At the PBEsol+DMFT level, MoMn₂Al (Fm3̄m, No. 225) ((001) plane strained biaxially by -4.5%, remaining dimensions unchanged) shows a largest long-lived d-shell local moment in the paramagnetic state of 0.764 μ_B, a largest instantaneous d-shell magnetic moment of 2.122 μ_B and a quasiparticle mass enhancement 1/Z of 1.825.
According to PBEsol+DMFT, CsMnAs (P4/nmm, No. 129) (remark: not the ground state) has a largest long-lived d-shell local moment in the paramagnetic state of 3.037 μ_B and a largest instantaneous d-shell magnetic moment of 3.329 μ_B.
At the PBEsol+DMFT level, VPbO₂ (R3̄m, No. 166) (under uniaxial strain of +2% in the [112̄0] direction, other dimensions fixed) shows a largest long-lived d-shell local moment in the paramagnetic state of 1.945 μ_B and a largest instantaneous d-shell magnetic moment of 2.154 μ_B.
According to PBEsol+DMFT, MoIrGe (F4̄3m, No. 216) has a largest long-lived d-shell local moment in the paramagnetic state of 0.250 μ_B, a largest instantaneous d-shell magnetic moment of 1.812 μ_B and a quasiparticle mass enhancement 1/Z of 1.173.
According to PBEsol+DMFT, Cd₂Mn₂SeTe₃ (P3m1, No. 156) (keeping the Cd₂Zn₂SeTe₃ lattice) has a largest long-lived d-shell local moment in the paramagnetic state of 4.828 μ_B and a largest instantaneous d-shell magnetic moment of 4.846 μ_B.
According to PBEsol+DMFT, ZrTiNi (P4/nmm, No. 129) has a largest long-lived d-shell local moment in the paramagnetic state of 0.134 μ_B, a largest instantaneous d-shell magnetic moment of 1.658 μ_B and a quasiparticle mass enhancement 1/Z of 1.206.
At the PBEsol+DMFT level, CuAgMnSnSe₄ (I4̄, No. 82) (keeping the CuAgHgSnSe₄ lattice) shows a largest long-lived d-shell local moment in the paramagnetic state of 4.557 μ_B and a largest instantaneous d-shell magnetic moment of 4.596 μ_B.
At the PBEsol+DMFT level, Fe₉AlZn₂ (P3̄m1, No. 164) shows a largest long-lived d-shell local moment in the paramagnetic state of 1.836 μ_B and a largest instantaneous d-shell magnetic moment of 2.348 μ_B.